diamond (C), substitutional Zn atom (Zn_{C}), charge +1, spin 3/2, about Td symmetry, nucleus: C with 3 C at 1.50 Å and 1 Zn at 1.82 Å, with the most spin, mean of 4 alike by DD-PBE0 on HSE06 geometries => A_iso(¹³C) 15.3 MHz, dipolar ¹³C hyperfine coupling constant T (A∥ = a_iso + 2T) 15.3 MHz, site spin magnetisation (Voronoi-cell integration) 0.377 electrons